crystal	symmetry	system	functional	remark	result
clean Si(001)-2×1, with its top three layers of Ge	-	reaction AsH3(g) → AsH2* + H* (dissociative adsorption) at the two atoms of one dimer (bare Ge and bare Ge), 2.36 nm² cell	HSE06-D3(BJ)//r²SCAN+rVV10	r2SCAN+rVV10 missed its lab check on barriers	activation barrier (from the adsorbed state) 0.90 eV; transition-state energy (relative to the separated reactants) -0.11 eV; reverse barrier 1.72 eV
polar Pca2₁ ZrO2 containing Zn on 6.25% of cation sites together with compensating O-site vacancies on 3.12% of O sites	-	unstressed, one Zr30Zn2O62 special quasi-random structure, single-domain, long axis labelled 1, positive 3 along the polarization relative to the fluorite parent phase	DFT (LDA)	not checked against measurements	piezoelectric constant e33 -1.03 C/m²; piezoelectric constant e31 0.21 C/m²; piezoelectric constant e32 -1.25 C/m²; piezoelectric constant e15 0.14 C/m²; piezoelectric constant e24 0.97 C/m²
intermetallic CuAl2	I4/mcm, tetragonal	Mg diffusing by the vacancy mechanism, replacing aluminum, with an aluminum-site vacancy as its partner	PBEsol on r²SCAN geometries	the same calculation in r2SCAN missed its lab check; an upper bound	activation energy of diffusion at a fixed vacancy concentration 0.48 eV
amorphous In-Ga-Zn oxide (In:Ga:Zn = 3:1:1)	-	Ga atom (neighbours O at 1.80, 1.85 and 1.85 Å; nearest metal In at 3.02 Å; 1.98 Å from the defect) at an O vacancy (charge +1; the missing O was bonded to 3 In and 1 Ga; nearest metals In at 1.9 Å, Ga at 2.0 Å, In at 2.7 Å, In at 2.7 Å and In at 3.6 Å)	HSE06 on r²SCAN geometries	a learned potential made the glass; this form is never the stable one in HSE06	net s spin on the atom (in its PAW sphere) 0.024 electrons; net p spin on the atom (in its PAW sphere) 0.047 electrons; net d spin on the atom (in its PAW sphere) 0.014 electrons
AlN(0001) with a mixed 3:1 NH2:NH3 termination, one group on every top Al atom	-	reaction N-H* + MoO2Br2 → N-MoO2Br* + HBr, 1.00 nm² supercell, gas pressure 10 Pa	transition-state theory on r²SCAN+rVV10	this method missed its lab check on sticking probabilities; the polar slab has an unscreened field	log10 of the reaction probability per collision (250 °C) -3.7
non-crystalline SiO2 with 4.1 surface OH groups per square nanometer	-	reaction O-H* + RuCpEt(CO)2 → O-Ru(C5H5)(CO)2* + C2H6 (RuCpEt(CO)2 = dicarbonyl(cyclopentadienyl)(ethyl)ruthenium) at a full inhibitor layer of (dimethylamino)trimethylsilane (bound by SiMe3(NMe2) + H* → SiC3H9* + C2H7N; 2.8 per nm²), less one molecule per cell,, 1.45 nm² periodic slab model	r²SCAN+rVV10	a spectator ligand has slipped on or left its metal; one patch of a glass that a learned potential made; the slab has a lower form	Bader charge of the reacting O atom at the transition state -1.45 e; Bader charge of the reacting H atom at the transition state 0.49 e; Bader charge of the reacting Ru atom at the transition state 1.00 e; Bader charge of the reacting C atom at the transition state -0.39 e
aqueous SiF3-OPO(OH)2 + OH⁻ reaction (Si–O cleavage, cluster model of phosphosilicate glass)	-	plus 3 explicit H2O, etchant conc. 1 M, proceeding associatively	ωB97M-V/SMD//B3LYP-D4	this method missed its lab check	Gibbs energy of the reactant complex relative to the separated reactants (25 °C) -92.9 kJ/mol; Gibbs energy of the first transition state relative to the separated reactants (Si-O forms and H transfer, 25 °C) -85.2 kJ/mol; Gibbs energy of the intermediate relative to the separated reactants (adduct, 25 °C) -133.4 kJ/mol; Gibbs energy of the second transition state relative to the separated reactants (Si-O breaks, 25 °C) -105.1 kJ/mol; Gibbs energy of the product complex relative to the separated reactants (25 °C) -130.6 kJ/mol
the reaction MoOF3* → MoOF2* + F* on Mo(110) precovered with 10.7 O per nm²	-	1.12 nm² cell	r²SCAN+rVV10//rev-vdW-DF2	the same calculation in rev-vdW-DF2 missed its lab check on clean surfaces' barriers; the layer rearranges into a higher form than its reference, and a lower one may exist; the layer has a lower arrangement that the search missed	activation barrier from the adsorbed reactant 0.79 eV
a Si dangling bond (backed by two Ge and one O) with added O near the interface of HfO2/SiO2 on Si0.75Ge0.25(001) strained to Si	-	0.4 Å into the Si0.75Ge0.25 from interface 4, the lower (001) face of Si0.75Ge0.25 against SiO2	DFT-HSE06	one site in one model; the passivant also bonds to other atoms	net spin moment (charge state -1) 0.00 μB; length of the O atom's shortest bond, to Si (charge state -1) 1.638 Å; intrinsic atomic orbital (IAO) charge of the O atom (charge state -1) -0.89 e
substitutional Pt on the Mo site in freestanding 2H-MoSe2 monolayer	-	-	DFT-HSE06	such sites, shapes and spins missed their lab check	distance from the Pt atom to its nearest neighbour, Se (charge -1) 2.43 Å; Bader charge of the Pt atom (charge -1) -0.07 e; distance from the Pt atom to its nearest neighbour, Se (charge -2) 2.42 Å; Bader charge of the Pt atom (charge -2) -0.07 e
oxygen-vacancy–nitrogen complex near the interface of an amorphous HfO2 film on amorphous In3GaZn2O8	-	2.9 Å into the a-In3GaZn2O8 from interface 1	DFT-HSE06	one site in one model; a metastable level; the glass itself may hold the carrier; this method missed its lab check	transition level above valence band of amorphous In3GaZn2O8 (+2/+1) 1.63 eV; transition level above valence band of amorphous In3GaZn2O8 (+1/0) 1.73 eV
m-HfO2	-	S dopant on an O site, mean over directions, uncharged defect, S relaxed away from the 3-coordinated O lattice site	HSE06 (partly with r²SCAN force constants) + T-matrix and Boltzmann transport	the same calculation in r2SCAN missed its lab check; the host's anharmonic force constants fit less well than usual	lattice thermal conductivity at 300 K (1e17 defects/cm³) 13.1 W/(m K); lattice thermal conductivity at 300 K (1e18 defects/cm³) 13.0 W/(m K); lattice thermal conductivity at 300 K (1e19 defects/cm³) 12.8 W/(m K); lattice thermal conductivity at 300 K (1e20 defects/cm³) 11.0 W/(m K); lattice thermal conductivity at 300 K (1e21 defects/cm³) 6.36 W/(m K)
Mg-doped wurtzite ZnO with Mg on 50% of cation sites	-	σ = 0, single SQS configuration, Zn24Mg24O48	DFT-PBEsol	not checked against measurements	static permittivity perpendicular to c (at fixed strain) 7.29; static permittivity along c (at fixed strain) 8.43
reaction EtCpH* → (EtCp)* + H* on Si-terminated CoSi2(111)	-	EtCpH: 1-ethylcyclopentadiene	harmonic transition-state theory on optB88-vdW//rev-vdW-DF2	the same calculation in rev-vdW-DF2 missed its lab check on barriers	log10 of the forward rate constant in s⁻¹ (200 °C) 8.5; log10 of the forward rate constant in s⁻¹ (300 °C) 9.6; log10 of the forward rate constant in s⁻¹ (400 °C) 10.4; log10 of the backward rate constant in s⁻¹ (300 °C, per site at unit coverages) 7.9; log10 of the reaction probability per collision from the gas (300 °C) -0.8
native-oxide model for ruthenium consisting of a disordered RuO2 layer on Ru(0001) with 3.8 OH per square nanometre	-	tricarbonyl(trimethylenemethane)ruthenium adsorbed on a full inhibitor layer of butanethiol (bound by BuSH + OH* → C4H9S* + H2O; 3.8 per nm²), less one molecule per cell,, 1.57 nm² periodic slab model	transition-state theory on optB88-vdW//r²SCAN+rVV10	not checked against measurements; its electronic state is in doubt; one patch of a glass that a learned potential made; the reference layer relaxed to a lower form; with estimated vibrations	Arrhenius activation energy of molecular desorption (250 °C) 0.61 eV; log10 of the rate constant of molecular desorption in s⁻¹ (150 °C) 10.2; log10 of the rate constant of molecular desorption in s⁻¹ (250 °C) 11.7; log10 of the rate constant of molecular desorption in s⁻¹ (350 °C) 12.6
C substituting for Si close to the interface of SiO2 with the polar 4H-SiC surfaces	-	site bound to 4 C in 4H-SiC, 1.4 Å from interface 2, where its (000-1) carbon face meets SiO2	DFT-HSE06	one site in one model	net spin moment (charge state -1) 1 μB; length of the C atom's shortest bond, to C (charge state -1) 1.528 Å; intrinsic atomic orbital (IAO) charge of the C atom (charge state -1) 0.10 e; largest Hirshfeld spin of one atom, on C (charge state -1) 0.58 μB
an O vacancy holding one H in amorphous In-Zn oxide (In:Zn = 1:5)	-	mean over 5 sites with 1 In + 3 Zn around the site, Fermi level at the conduction band minimum, against ½O2 and ½H2	DFT-HSE06	a learned potential made the glass; not checked against measurements	formation energy (charge +1) 2.96 eV
bare TiN(100) surface	-	reaction MoO2Br2 → MoO2Br* + Br* at a full inhibitor layer of acetylacetone (enol) (bound by Hacac → C5H7O2* + ½ H2; 3.4 per nm²), 1.78 nm² supercell, gas pressure 10 Pa	transition-state theory on optB88-vdW//r²SCAN+rVV10	not checked against measurements; from a constrained structure, not a true saddle; its electronic state is in doubt; with estimated vibrations	log10 of the reverse rate constant in s⁻¹ (400 °C) 7.8
gas-phase reaction GaCl2(NEt2) → GaHCl2 + EtN=CHMe	-	-	CCSD(T)//PBE0-D3(BJ)	not checked against measurements	activation enthalpy at 298 K (one step) 161.3 kJ/mol
a shorted capacitor of wurtzite AlN (0001) between Ti-ended TiN(111) electrodes	-	6 cation planes thick, rock-salt TiN strained to fit the film, abrupt single-domain model	PBEsol on r²SCAN+rVV10 geometries	not checked against measurements; the film is so thin that its interfaces distort its middle; sensitive to spin	out-of-plane electric field in the film (negative if it opposes the polarization) 1.8 MV/cm
D019 Al3Y	P63/mmc, hexagonal	-	DFT-r2SCAN	not checked against measurements	share of the projected density of states at the Fermi level (Y s orbitals) 1 %; share of the projected density of states at the Fermi level (Y p orbitals) 1 %; share of the projected density of states at the Fermi level (Y d orbitals) 40 %; share of the projected density of states at the Fermi level (Al s orbitals) 7 %; share of the projected density of states at the Fermi level (Al p orbitals) 50 %; share of the projected density of states at the Fermi level (Al d orbitals) 2 %
Ga-Zn-O in the amorphous phase (Ga:Zn at. ratio 1:1)	-	O atom (bonded to 2 Ga and 1 Zn at 1.87 to 1.96 Å), quenched structure 2, no defects	LAK on r²SCAN geometries	such values missed their lab check; a learned potential made the glass	quadrupole coupling C_Q of ¹⁷O 4.47 MHz
hydroxylated monoclinic ZrO2 (-111) surface with a bridging OH density of 4.5 nm⁻²	-	Hf(NO3)4 adsorbed, 1.33 nm² periodic slab model	ωB97M-V//r²SCAN+rVV10	not checked against measurements; includes a rearrangement of the surface; the adsorbed molecule has a nearly broken bond	molecular adsorption energy (negative if bound) -3.94 eV
amorphous multicomponent oxide with In, Ga and Zn cations in a mole ratio of 3:2:1	-	Zn atom (bonded to 5 O; 3.52 Å from the defect) at an O vacancy (charge +2; the missing O was bonded to 3 In and 1 Ga; nearest metals Ga at 2.1 Å, In at 2.3 Å, In at 2.4 Å, In at 2.8 Å and Zn at 2.9 Å)	LAK on r²SCAN geometries	such values missed their lab check; a learned potential made the glass; includes a lasting rearrangement of the glass	quadrupole coupling C_Q of ⁶⁷Zn 27.1 MHz
clean Si0.25Ge0.75(001)-2×1, strained to the lattice of Si (−3.0%)	-	reaction PH3(g) → PH2* + H* (dissociative adsorption) at the two atoms of one dimer (bare Si and bare Si), 2.36 nm² cell	transition-state theory on HSE06-D3(BJ)//r²SCAN+rVV10	r2SCAN+rVV10 missed its lab check on barriers; one random arrangement of the alloy	log10 of the rate constant of crossing the barrier in s⁻¹ (from the adsorbed state, 300 °C) 6.1; log10 of the rate constant of crossing the barrier in s⁻¹ (from the adsorbed state, 400 °C) 7.0; log10 of the rate constant of crossing the barrier in s⁻¹ (from the adsorbed state, 500 °C) 7.7
gas-phase reaction GaH2(NHtBu) → GaH2 + NHtBu	-	-	PBE0-D3(BJ)	-	Ga-N distance to the leaving ligand in the reactant 1.809 Å; total Wiberg-Mayer bond order to the leaving ligand 1.13; relaxed force constant of the bond that breaks 374 N/m; Bader charge on the leaving ligand in the reactant -0.52 e; electronic dissociation energy to unrelaxed fragments 372 kJ/mol
an adlayer of OH on Ir(111)	-	1.03 nm² cell	r²SCAN+rVV10//rev-vdW-DF2	-	mean formation energy per adsorbate (1.0 per nm², against H2O(g) and H2(g)) 0.10 eV; mean formation energy per adsorbate (15.5 per nm², against H2O(g) and H2(g)) -0.15 eV
free-standing (-101) slab of monoclinic (P21/c) Hf0.5Zr0.5O2 with 8 cation layers	-	alternating Hf/Zr planes, under -3% in-plane biaxial strain, no adsorbates	HSE06 on r²SCAN+rVV10 geometries	not checked against measurements; the k-mesh can miss a band edge	ionisation energy (mean of both faces) 7.38 eV; electron affinity (mean of both faces) 2.05 eV; calculated band gap (counting any surface states) 5.33 eV
bare RuAl(110)	-	etch step ClF3(g) → Cl (on 1 Al and 2 Ru) + F (on 1 Al and 2 Ru) + F (on 1 Ru) + F (on 2 Al) (ClF3 breaking its Cl-F bond), 1.00 nm² cell	r²SCAN+rVV10	not checked against measurements; r2SCAN+rVV10's magnetism here may be an artefact	reaction energy (from the separated reactants to the product) -10.35 eV
Al/Ir-terminated IrAl(110) with adsorbed CH3CHCHC(CH3)O	-	-	rev-vdW-DF2	this method missed its lab check	adsorption energy (negative if bound) -1.92 eV; formation energy (against CH4(g), H2O(g) and H2(g)) 3.48 eV
interstitial O in a non-crystalline In-Ga-Zn mixed oxide (In:Ga:Zn = 1:1:4 by moles of metal)	-	at a site where it rests at charge 0 as a peroxide ion, with O bonded to Zn at 2.09 Å, Zn at 2.48 Å, In at 2.58 Å, and O bonded to Zn at 2.07 Å, In at 2.20 Å, In at 2.23 Å	DFT-HSE06	a learned potential made the glass; not checked against measurements, and a related check on crystals missed; one site in one model	transition level above valence band (0/-2) 1.41 eV
gaseous Al(N(CH3)2)2(dmap)	-	10 Pa in 100 Pa of N2, dmap: 1-dimethylamino-2-propoxide	unimolecular rate theory on ωB97M-V//PBE0-D3(BJ)	this method missed its lab check on main-group rates	log10 of the total one-step unimolecular decomposition rate in s⁻¹ (100 °C) -11.0; log10 of the total one-step unimolecular decomposition rate in s⁻¹ (200 °C) -6.0; log10 of the total one-step unimolecular decomposition rate in s⁻¹ (300 °C) -2.6; log10 of the total one-step unimolecular decomposition rate in s⁻¹ (400 °C) -0.3; temperature at which the total one-step unimolecular decomposition rate reaches 0.01 s⁻¹ 325 °C